Simulation summary

Si dangling bond (backed by two O and one Ge) near the interface of SiO2 on Ge(001), 1.1 Å into the amorphous SiO2 from interface 2, total charge 0, reaction: Si• + HF → Si-F + H | r2SCAN (remark: one path at one site in one model; the released atom ends up bonded, not free; not checked against measurements) | energy of the initial state with respect to the neutral dangling bond plus free HF -0.36 eV | energy of the transition state with respect to the neutral dangling bond plus free HF -0.24 eV | reaction energy ΔE<sub>r</sub> with non-interacting reactants and non-interacting products -0.56 eV